Simulation summary

LiNaO (space group No. 216) / PBE / calculated bandgap 3.11 eV
GeSiN2O (space group No. 4) / PBE0@PBE / calculated bandgap 5.97 eV